Computed values

crystal & space group & case & theory & remark & result \\
\hline
(112̄0)-oriented K₂Ge₂CS surface & P3m1, no. 156 & thickness t = 7.0 Å & DFT (PBE) & - & mean distance to the nearest neighbour 2.436 Å; distance between the film's outermost nuclei 8.628 Å; shortest distance between two atoms 1.907 Å \\
VNbO4 & I-4m2 & (100) surface, 5.8 Å film & DFT (PBEsol) & - & mean distance to the nearest neighbour 1.882 Å; distance between the film's outermost nuclei 4.871 Å; shortest distance between two atoms 1.750 Å \\
In₄Ga₂Se₃S₃ & Cm, no. 8 & - & PBE+D3(BJ) & - & hole mass (harmonic mean over directions) 0.368 m_e \\
Mn₂SSe & R3̄m, no. 166 & Sb substituting for Se, on 1 of 7 sublattice sites & DFT (PBE) & doubtful: it includes the strain energy of another functional's geometry & substitution energy 2.83 eV \\